β-Ga2O3 (C2/m), vanadium (V, which isn't a vacancy) on Ga's site, in its lowest form at each charge / DFT-HSE06 (remark: the supercell may bias an open shell's anisotropy; not checked against measurements) / slope of the defect formation energy versus biaxial strain in the (001) plane (tensile positive) for charge state 0: -25 meV/% / strain derivative of the defect formation energy under uniaxial tension along [100], charge state 0: -3 meV/%
monoclinic HfO2 (P21/c), Ti on Hf's site next to Y on Hf's site, in its lowest form at each charge / DFT-r2SCAN (remark: the pair may not be bound; the supercell may bias an open shell's anisotropy; not checked against measurements) / formation energy shift per percent of tensile biaxial (001) strain, q = -3, at EF = EV: -251 meV/% / rate of change of formation energy with axial tensile strain, stress applied along [100] only, charge -3, electron chemical potential at the valence band maximum: -195 meV/%
β-Si3N4, Mg–B defect pair (Mg_Si–B_Si), lowest-energy configuration for each charge state / DFT-r2SCAN (remark: the supercell may bias an open shell's anisotropy; not checked against measurements) / formation energy shift per percent of tensile biaxial (001) strain, q = -2, at EF = EV: -82 meV/% / minimum ∂E_form/∂ε over orientations, uniaxial tension along [100] with lateral relaxation, charge state -2, Fermi level at Ev: -74 meV/% / maximum strain derivative of the defect formation energy over orientations, uniaxial tension along [100], charge state -2, Fermi level at the VBM: 23 meV/%
sapphire (Al2O3), vacancy–Hf defect pair (V_Al–Hf_Al), lowest-energy configuration for each charge state / DFT-HSE06 (remark: the supercell may bias an open shell's anisotropy; not checked against measurements) / formation energy shift per percent of tensile biaxial (001) strain, q = -1, at EF = EV: -301 meV/% / minimum ∂E_form/∂ε over orientations, uniaxial tension along [100] with lateral relaxation, charge state -1, Fermi level at Ev: -139 meV/% / maximum strain derivative of the defect formation energy over orientations, uniaxial tension along [100], charge state -1, Fermi level at the VBM: -44 meV/%
alpha-quartz SiO2 (P3221, trigonal), Cu–C defect pair (Cu_i–C_O), lowest-energy configuration for each charge state / HSEsol (remark: the spin is unsure; the supercell may bias an open shell's anisotropy; not checked against measurements) / formation energy shift per percent of tensile biaxial (001) strain, q = +1, at EF = EV: -72 meV/% / minimum ∂E_form/∂ε over orientations, uniaxial tension along [100] with lateral relaxation, charge state +1, Fermi level at Ev: -57 meV/% / maximum strain derivative of the defect formation energy over orientations, uniaxial tension along [100], charge state +1, Fermi level at the VBM: -15 meV/%
cubic Cu2O (Pn-3m, cubic), Mg–Cl defect pair (Mg_Cu–Cl_O), lowest-energy configuration for each charge state / DD-r2SCAN (remark: the supercell may bias an open shell's anisotropy; not checked against measurements) / min. slope of formation energy vs. (001) biaxial tensile strain across orientational variants of the defect, q = -1, EF = VBM: -91 meV/% / (dE_f/dε_∥)_max over orientations, (001) biaxial strain, tension positive, q = -1, EF = E_VBM: 92 meV/% / minimum ∂E_form/∂ε over orientations, uniaxial tension along [110] with lateral relaxation, charge state -1, Fermi level at Ev: -38 meV/% / maximum strain derivative of the defect formation energy over orientations, uniaxial tension along [110], charge state -1, Fermi level at the VBM: 39 meV/%
tetragonal GeO2, Tc on the Ge site (Tc_Ge), lowest-energy configuration for each charge state / DFT-HSE06 (remark: the supercell may bias an open shell's anisotropy; not checked against measurements) / formation energy shift per percent of tensile biaxial (001) strain, q = +1, at EF = EV: -55 meV/% / rate of change of formation energy with axial tensile strain, stress applied along [100] only, charge +1, electron chemical potential at the valence band maximum: -15 meV/%
CaF2 (Fm-3m), Na on Ca's site next to Na on Ca's site, in its lowest form at each charge / DD-r2SCAN (remark: the spin is unsure; the supercell may bias an open shell's anisotropy; not checked against measurements) / min. slope of formation energy vs. (001) biaxial tensile strain across orientational variants of the defect, q = +1, EF = VBM: -172 meV/% / (dE_f/dε_∥)_max over orientations, (001) biaxial strain, tension positive, q = +1, EF = E_VBM: 14 meV/% / minimum ∂E_form/∂ε over orientations, uniaxial tension along [110] with lateral relaxation, charge state +1, Fermi level at Ev: -67 meV/% / maximum strain derivative of the defect formation energy over orientations, uniaxial tension along [110], charge state +1, Fermi level at the VBM: 7 meV/%
rutile SnO2, Sc on the Sn site (Sc_Sn), lowest-energy configuration for each charge state / DFT-HSE06 (remark: the supercell may bias an open shell's anisotropy; not checked against measurements) / slope of the defect formation energy versus biaxial strain in the (001) plane (tensile positive) for charge state 0: -54 meV/% / strain derivative of the defect formation energy under uniaxial tension along [100], charge state 0: -11 meV/%
bixbyite Y2O3, Hf–Ca defect pair (Hf_Y–Ca_Y), lowest-energy configuration for each charge state / DD-r2SCAN (remark: the supercell may bias an open shell's anisotropy; unreliable, as a carrier is only weakly bound; not checked against measurements) / min. slope of formation energy vs. (001) biaxial tensile strain across orientational variants of the defect, q = -1, EF = VBM: 24 meV/% / (dE_f/dε_∥)_max over orientations, (001) biaxial strain, tension positive, q = -1, EF = E_VBM: 34 meV/% / minimum ∂E_form/∂ε over orientations, uniaxial tension along [110] with lateral relaxation, charge state -1, Fermi level at Ev: -5 meV/% / maximum strain derivative of the defect formation energy over orientations, uniaxial tension along [110], charge state -1, Fermi level at the VBM: 27 meV/%
bixbyite In2O3 (Ia-3), Mo on In's site next to interstitial F, in its lowest form at each charge / DFT-r2SCAN (remark: the supercell may bias an open shell's anisotropy; not checked against measurements) / (dE_f/dε_∥)_min over orientations, (001) biaxial strain, tension positive, q = 0: -19 meV/% / largest (most positive or least negative) strain derivative of the formation energy among defect orientations, (001) biaxial tension, q = 0: -5 meV/% / dE_f/dε for uniaxial stress ∥ [110] (ε > 0 in tension, q = 0, min. over orientations): -22 meV/% / dE_f/dε for uniaxial stress ∥ [110] (ε > 0 in tension, q = 0, max. over orientations): 12 meV/%